crystal  symmetry  functional  result
MoRh6Ir2  C2/m  DFT-r2SCAN  shortest Rh–Rh distance 2.66 Å; nearest-neighbour Mo–Rh distance 2.67 Å; nearest-neighbour Rh–Ir distance 2.67 Å
K(H2SeO3)(HSeO3)  P21/c  r2SCAN+rVV10  nearest-neighbour H–O distance 1.00 Å; nearest-neighbour Se–O distance 1.65 Å; nearest-neighbour K–O distance 2.69 Å
orthorhombic Y-Pt-Sn compound YPtSn  Pnma, No. 62  DFT-r2SCAN  nearest-neighbour Pt–Sn distance 2.68 Å; nearest-neighbour Y–Pt distance 3.03 Å
tetragonal C₂H₁₂N₆O₈S₂Zn  I4̄2d, No. 122  r2SCAN+rVV10  nearest-neighbour N–H distance 1.01 Å; nearest-neighbour C–N distance 1.33 Å; nearest-neighbour O–S distance 1.46 Å; nearest-neighbour Zn–O distance 1.94 Å
Ba2MnAlTe5  Cmc21  r2SCAN+rVV10  nearest-neighbour Al–Te distance 2.57 Å; nearest-neighbour Mn–Te distance 2.72 Å; nearest-neighbour Ba–Te distance 3.40 Å
tetragonal Sr-Pd-Sn-Bi compound Sr₂Pd₄Sn₃Bi  P4̄m2, No. 115  DFT-r2SCAN  nearest-neighbour Pd–Sn distance 2.65 Å; nearest-neighbour Pd–Bi distance 2.78 Å; nearest-neighbour Sr–Pd distance 3.50 Å
K2MnSi4O10  P-1  r2SCAN+U  nearest-neighbour Si–O distance 1.57 Å; nearest-neighbour Mn–O distance 2.05 Å; nearest-neighbour K–O distance 2.60 Å
tetragonal Zr-Zn compound Zr₅Zn  P4/mmm, No. 123  DFT-r2SCAN  nearest-neighbour Zr–Zn distance 2.91 Å; shortest Zr–Zr distance 3.18 Å
tetragonal Ni-Au-Zn compound NiAuZn  I4mm, No. 107  DFT-r2SCAN  nearest-neighbour Ni–Zn distance 2.47 Å; nearest-neighbour Ni–Au distance 2.69 Å
monoclinic SrNi₂S₄ (strontium nickel sulfide)  P2₁/m, No. 11  DFT-r2SCAN  shortest S–S distance 2.11 Å; nearest-neighbour Ni–S distance 2.18 Å; nearest-neighbour Sr–S distance 3.01 Å
tetragonal Ca-Pt-Al-Sn compound CaPt₂AlSn  P4/nmm, No. 129  DFT-r2SCAN  nearest-neighbour Pt–Al distance 2.53 Å; nearest-neighbour Pt–Sn distance 2.66 Å; nearest-neighbour Ca–Pt distance 3.25 Å
rhombohedral Mg-Pt-Zn-Ga compound MgPt₄ZnGa₂  R3̄m, No. 166  DFT-r2SCAN  nearest-neighbour Pt–Zn distance 2.56 Å; nearest-neighbour Pt–Ga distance 2.62 Å; nearest-neighbour Mg–Pt distance 2.72 Å
orthorhombic V-Fe-Pd compound V₂FePd₅  Pbam, No. 55  DFT-r2SCAN  nearest-neighbour Fe–Pd distance 2.67 Å; nearest-neighbour V–Pd distance 2.67 Å; shortest Pd–Pd distance 2.72 Å
CsCoRhSe3  P21/m  r2SCAN+rVV10  nearest-neighbour Co–Se distance 2.35 Å; nearest-neighbour Rh–Se distance 2.46 Å; nearest-neighbour Cs–Se distance 3.52 Å
C5H5CuN4  Pca21  r2SCAN+rVV10  nearest-neighbour N–H distance 1.01 Å; nearest-neighbour C–H distance 1.08 Å; nearest-neighbour C–N distance 1.17 Å; nearest-neighbour Cu–C distance 1.86 Å
monoclinic Sr₂Rh₃O₈ (strontium rhodium oxide)  C2/m, No. 12  DFT-r2SCAN  nearest-neighbour Rh–O distance 1.96 Å; nearest-neighbour Sr–O distance 2.42 Å